{"formula": "α-quartz SiO2(0001) with 9.7 geminal silanols per nm²", "case": "etch step (*O)SiF3 + HF(g) + H2O(g) → *OH + H2O(g) + SiF4(g) (HF breaking the last Si-O back bond, with H2O as the proton's relay; once the site has reacted with 1 HF), 1.44 nm² cell", "xc": "rev-vdW-DF2//r2SCAN+rVV10", "remark": "not checked against measurements", "coadsorption energy of the two molecules before reaction (negative = bound) [eV]": -1.09, "E_rxn, isolated reactants to isolated products [eV]": -0.38, "final-state energy before desorption, relative to the separated reactants [eV]": -0.70, "E_des,total (both gaseous products) [eV]": 0.32}
{"formula": "non-crystalline Si3N4 with areal densities of 4.3 fluorine atoms/nm² and 4.3 NH groups/nm²", "case": "etch step (*N)SiF3 + HF(g) + HF(g) → *NH + HF(g) + SiF4(g) (HF breaking the last Si-N back bond, with a second HF as the proton's relay; once the site has reacted with 2 HF), initial d(Si-F) = 1.57, 1.57, 1.58 Å and d(Si-N) = 1.68 Å at the reacting Si, 1.68 Å bond broken, cell area 1.16 nm²", "xc": "HSE06-D3(BJ)//r2SCAN+rVV10", "remark": "not checked against measurements; a lower adsorbed state, with the proton already passed, may exist; one patch of a glass that a learned potential made; one site of one small amorphous model; the reference surface relaxed to a lower form; the surface is metastable, as it has a lower form", "coadsorption energy E_coads of both reactant molecules (negative = bound) [eV]": -0.92}
{"formula": "Si(100)-(2×1), with one H on each dimer atom", "case": "etch step (*Si)2(*SiH)SiF + HF(g) + HF(g) → (*Si)(*SiH)SiF2 + *SiH + HF(g) (HF breaking the Si-Si back bond, with a second HF as the proton's relay), 1.18 nm² cell", "xc": "ωB97M-V//r2SCAN+rVV10 with a CCSD(T) cluster correction", "remark": "not checked against measurements", "coadsorption energy of the two molecules before reaction (negative = bound) [eV]": -0.70, "E_rxn, isolated reactants to isolated products [eV]": -0.79, "final-state energy before desorption, relative to the separated reactants [eV]": -1.02, "desorption energy (E_des) of the gas-phase product [eV]": 0.24}
{"formula": "Si0.5Ge0.5(100)-(2×1), with one H on each dimer atom", "case": "etch step (*Ge)2(*SiH)GeF + HF(g) + H2O(g) → (*Ge)2GeF2 + *SiH2 + H2O(g) (HF breaking the Ge-Si dimer bond, with H2O as the proton's relay), lateral cell area of 1.22 nm²", "xc": "rev-vdW-DF2//r2SCAN+rVV10", "remark": "not checked against measurements; one random arrangement of the alloy", "coadsorption energy of the two molecules before reaction (negative = bound) [eV]": -0.91, "E_rxn, isolated reactants to isolated products [eV]": -0.69, "final-state energy before desorption, relative to the separated reactants [eV]": -0.96, "desorption energy (E_des) of the gas-phase product [eV]": 0.27}
{"formula": "Ge(111) surface with each topmost Ge atom bonded to one H atom", "case": "etch step (*Ge)3GeF + HF(g) + HF(g) → (*Ge)2GeF2 + *GeH + HF(g) (HF breaking the Ge-Ge back bond, with a second HF as the proton's relay), periodic slab with a lateral area of 1.25 nm²", "xc": "rev-vdW-DF2//r2SCAN+rVV10", "remark": "not checked against measurements", "coadsorption energy E_coads of both reactant molecules (negative = bound) [eV]": -0.86, "E(separated products) − E(separated reactants) [eV]": 0.35, "adsorbed product complex energy with respect to the isolated reactants [eV]": -0.03, "desorption energy of the gas-phase product [eV]": 0.38}